| compound | symmetry | case | method | result | experimental value |
|---|---|---|---|---|---|
| tetragonal SrRuO3 | #140 | at 5 GPa | DFT-PBEsol | calculated density 6.788 g/cm³; ⟨dNN⟩ 2.066 Å; shortest Ru–X distance (X any atom) 1.955 Å | SrRuO3 (orthorhombic perovskite, Pnma) at ambient pressure: density = 6518 kg/m³ |
| InGaAlAs3 | P3m1 | - | PET-MAD-S 1.6 (machine-learned potential) | volume 24.7 A^3/atom | - |